When the reaction MoCl5 → MoCl4* + Cl* on hydroxylated hexagonal La2O3(0001), with 10.0 OH per nm² (1.20 nm² cell) is calculated with rev-vdW-DF2//r2SCAN+rVV10 (remark: not checked against measurements; other bonds change too; the slab has a lower form; the surface has many forms, and lower ones may exist), the reaction energy from the separated reactants to the adsorbed products is -3.89 eV.
We ran r2SCAN+rVV10 on the reaction Mo(PhEt)2 → Mo(PhEt)* + PhEt (Mo(PhEt)2 = bis(ethylbenzene)molybdenum) on a-Al₂O₃ (F coverage: 7.2 nm⁻²) (in-plane cell area 2.22 nm²) (remark: not checked against measurements; a structure isn't fully relaxed; one patch of a glass that a learned potential made; the slab has a lower form) and found that its reaction energy from the separated reactants to the adsorbed products is 1.01 eV, its net reaction energy with reactants and products at infinite separation is 1.68 eV and its energy cost of desorbing the volatile by-product is 0.67 eV.